Simulation summary

Calculations on an In atom (bonded to 6 O; 2.80 Å from the defect) at interstitial H (charge -1; as a hydroxyl; nearest metals Ga at 2.4 Å, In at 2.7 Å, In at 2.8 Å, Ga at 2.8 Å and In at 3.0 Å) in In-Ga-O in the amorphous phase (In:Ga at. ratio 2:1) with HSE06 on r2SCAN geometries (remark: such values missed their lab check, which had only other elements; a learned potential made the glass; it may ionize in a larger cell; metals trap two of the electrons, and in HSE06 such forms are almost never as stable as charge +1) yield a ¹¹⁵In quadrupole coupling C_Q (eQV_zz/h) of 73 MHz.